Sc4AlN3 [P63/mmc] | DFT (r2SCAN) | elongation of the equilibrium crystal shape 1.37 | flatness of the crystal's equilibrium form 1 | relative area of the most exposed facet family in the Wulff construction 57 % | surface energy weighted by Wulff facet area fractions 1.65 J m⁻² | E_f of a 5 nm nanoparticle -1.545 eV/atom | Wulff shape sphericity Ψ 0.91